transition-state theory with Eckart tunneling on r2SCAN-D4//ωB97X-D3(BJ) gives the exchange reaction RuF5(g) + SiH2Cl2(g) → RuHF4(g) + SiHCl2F(g) (remark: not checked against measurements; overstated, as the saddle lies below the reactants) a log10 of the high-pressure-limit rate constant (cm³ molecule⁻¹ s⁻¹) at 100 °C of -9.6, a log10 of the high-pressure-limit rate constant (cm³ molecule⁻¹ s⁻¹) at 200 °C of -9.7, a log10 of the high-pressure-limit rate constant (cm³ molecule⁻¹ s⁻¹) at 300 °C of -10.2 and a log10 of the high-pressure-limit rate constant (cm³ molecule⁻¹ s⁻¹) at 400 °C of -10.9.
transition-state theory with Eckart tunneling on CCSD(T)//ωB97X-D3(BJ) gives the insertion reaction PtCl2(CO)2 + SiF2 → Pt(SiClF2)Cl(CO)2 in the gas phase (remark: the same calculation in ωB97M-V missed its lab check on rates; a lower saddle may exist; overstated, as the saddle lies below the reactants; may be far slower at low pressure; its basis overbinds saddles with such heavy atoms, so the barrier is probably too low) a log10 of the high-pressure-limit rate constant (cm³ molecule⁻¹ s⁻¹) at 100 °C of -14.2, a log10 of the high-pressure-limit rate constant (cm³ molecule⁻¹ s⁻¹) at 200 °C of -14.2, a log10 of the high-pressure-limit rate constant (cm³ molecule⁻¹ s⁻¹) at 300 °C of -14.2 and a log10 of the high-pressure-limit rate constant (cm³ molecule⁻¹ s⁻¹) at 400 °C of -14.2.
transition-state theory with Eckart tunneling on r2SCAN-D4//ωB97X-D3(BJ) gives the insertion reaction GeH4 + GeH2 → GeH3GeH3 in the gas phase (remark: the same calculation in ωB97M-V missed its lab check on rates; part of the path wasn't followed, so the barrier may be higher; overstated, as the saddle lies below the reactants; may be far slower at low pressure) a log10 of the high-pressure-limit rate constant (cm³ molecule⁻¹ s⁻¹) at 100 °C of -9.4, a log10 of the high-pressure-limit rate constant (cm³ molecule⁻¹ s⁻¹) at 200 °C of -9.4, a log10 of the high-pressure-limit rate constant (cm³ molecule⁻¹ s⁻¹) at 300 °C of -9.4 and a log10 of the high-pressure-limit rate constant (cm³ molecule⁻¹ s⁻¹) at 400 °C of -9.4.
transition-state theory with Eckart tunneling on PBE0-D3(BJ)//ωB97X-D3(BJ) gives the exchange reaction Pt(CH3)2(CO)2(g) + BH3(g) → PtH(CH3)(CO)2(g) + BH2CH3(g) (remark: not checked against measurements; overstated, as the saddle lies below the reactants) a log10 of the high-pressure-limit rate constant (cm³ molecule⁻¹ s⁻¹) at 100 °C of -13.7, a log10 of the high-pressure-limit rate constant (cm³ molecule⁻¹ s⁻¹) at 200 °C of -13.6, a log10 of the high-pressure-limit rate constant (cm³ molecule⁻¹ s⁻¹) at 300 °C of -13.6 and a log10 of the high-pressure-limit rate constant (cm³ molecule⁻¹ s⁻¹) at 400 °C of -13.5.
transition-state theory with Eckart tunneling on r2SCAN-D4//ωB97X-D3(BJ) gives Mo(CO)5 + HCl → MoHCl(CO)5 (gas phase, oxidative addition) (remark: the same calculation in ωB97M-V missed its lab check on rates; part of the path wasn't followed, so the barrier may be higher; overstated, as the saddle lies below the reactants; may be far slower at low pressure) a log10 of the high-pressure-limit rate constant (cm³ molecule⁻¹ s⁻¹) at 100 °C of -11.6, a log10 of the high-pressure-limit rate constant (cm³ molecule⁻¹ s⁻¹) at 200 °C of -11.8, a log10 of the high-pressure-limit rate constant (cm³ molecule⁻¹ s⁻¹) at 300 °C of -11.9 and a log10 of the high-pressure-limit rate constant (cm³ molecule⁻¹ s⁻¹) at 400 °C of -12.0.
transition-state theory with Eckart tunneling on r2SCAN-D4//ωB97X-D3(BJ) gives the gas-phase reaction C6H5NH2 + Si(CH3)(OSiH3)3 → CH4 + Si(OSiH3)3(NHC6H5) (second reactant: a molecular model of a methyl; surface modeled: a low-k organosilicate) (remark: not checked against measurements) a log10 of the high-pressure-limit rate constant (cm³ molecule⁻¹ s⁻¹) at 100 °C of -43.2, a log10 of the high-pressure-limit rate constant (cm³ molecule⁻¹ s⁻¹) at 200 °C of -37.8, a log10 of the high-pressure-limit rate constant (cm³ molecule⁻¹ s⁻¹) at 300 °C of -34.1 and a log10 of the high-pressure-limit rate constant (cm³ molecule⁻¹ s⁻¹) at 400 °C of -31.5.
transition-state theory with Eckart tunneling on CCSD(T)//ωB97X-D3(BJ) predicts that Ga(CH3)3 + N2H4 → Ga(NH2NH)(CH3)2 + CH4 (gas-phase protonolysis) (remark: the same calculation in ωB97M-V missed its lab check on rates; its basis overbinds saddles with such heavy atoms, so the barrier is probably too low) has a log10 of the high-pressure-limit rate constant (cm³ molecule⁻¹ s⁻¹) at 100 °C of -22.3, a log10 of the high-pressure-limit rate constant (cm³ molecule⁻¹ s⁻¹) at 200 °C of -20.7, a log10 of the high-pressure-limit rate constant (cm³ molecule⁻¹ s⁻¹) at 300 °C of -19.5 and a log10 of the high-pressure-limit rate constant (cm³ molecule⁻¹ s⁻¹) at 400 °C of -18.5.
transition-state theory with Eckart tunneling on ωB97M-V//ωB97X-D3(BJ) predicts that the gas-phase protolysis Rh(C2H4)2(acac) + HCl → Rh(C2H4)2Cl + Hacac (Hacac: acetylacetone (enol), acac: acetylacetonate) (remark: this method missed its lab check on rates) has a log10 of the high-pressure-limit rate constant (cm³ molecule⁻¹ s⁻¹) at 100 °C of -16.8, a log10 of the high-pressure-limit rate constant (cm³ molecule⁻¹ s⁻¹) at 200 °C of -16.0, a log10 of the high-pressure-limit rate constant (cm³ molecule⁻¹ s⁻¹) at 300 °C of -15.4 and a log10 of the high-pressure-limit rate constant (cm³ molecule⁻¹ s⁻¹) at 400 °C of -15.0.
transition-state theory with Eckart tunneling on CCSD(T)//ωB97X-D3(BJ) gives gas-phase protolytic ligand exchange between Al(CH3)3 and HN(CH3)2 forming Al(N(CH3)2)(CH3)2 and CH4 (remark: the same calculation in ωB97M-V missed its lab check on rates) a log10 of the high-pressure-limit rate constant (cm³ molecule⁻¹ s⁻¹) at 100 °C of -16.3, a log10 of the high-pressure-limit rate constant (cm³ molecule⁻¹ s⁻¹) at 200 °C of -15.9, a log10 of the high-pressure-limit rate constant (cm³ molecule⁻¹ s⁻¹) at 300 °C of -15.6 and a log10 of the high-pressure-limit rate constant (cm³ molecule⁻¹ s⁻¹) at 400 °C of -15.4.
transition-state theory with Eckart tunneling on CCSD(T)//ωB97X-D3(BJ) gives Ir(CH2CHCH2)(CO)3 + HCl → IrH(CH2CHCH2)Cl(CO)3 (gas phase, oxidative addition) (remark: the same calculation in ωB97M-V missed its lab check on rates; may be far slower at low pressure; its basis overbinds saddles with such heavy atoms, so the barrier is probably too low) a log10 of the high-pressure-limit rate constant (cm³ molecule⁻¹ s⁻¹) at 100 °C of -27.4, a log10 of the high-pressure-limit rate constant (cm³ molecule⁻¹ s⁻¹) at 200 °C of -24.3, a log10 of the high-pressure-limit rate constant (cm³ molecule⁻¹ s⁻¹) at 300 °C of -22.2 and a log10 of the high-pressure-limit rate constant (cm³ molecule⁻¹ s⁻¹) at 400 °C of -20.7.
transition-state theory with Eckart tunneling on PW6B95-D3(BJ)//ωB97X-D3(BJ) predicts that the gas-phase abstraction Ir(MeCp)(chd) + H → Ir(cyclo[CH2CHCHCHCHCH])(MeCp) + H2 (chd: 1,3-cyclohexadiene) (remark: not checked against measurements) has a log10 of the high-pressure-limit rate constant (cm³ molecule⁻¹ s⁻¹) at 100 °C of -12.1, a log10 of the high-pressure-limit rate constant (cm³ molecule⁻¹ s⁻¹) at 200 °C of -11.9, a log10 of the high-pressure-limit rate constant (cm³ molecule⁻¹ s⁻¹) at 300 °C of -11.7 and a log10 of the high-pressure-limit rate constant (cm³ molecule⁻¹ s⁻¹) at 400 °C of -11.5.
transition-state theory with Eckart tunneling on r2SCAN-D4//ωB97X-D3(BJ) gives MoBr4 + NH3 → MoH(NH2)Br4 (gas phase, oxidative addition) (remark: the same calculation in ωB97M-V missed its lab check on rates; needs a change of spin, so may be far slower; may be far slower at low pressure) a log10 k_HPL (singlet pathway, T = 100 °C, k in cm³/molecule/s) of -33.7, a log10 k_HPL (singlet pathway, T = 200 °C, k in cm³/molecule/s) of -29.4, a log10 k_HPL (singlet pathway, T = 300 °C, k in cm³/molecule/s) of -26.6 and a log10 k_HPL (singlet pathway, T = 400 °C, k in cm³/molecule/s) of -24.5.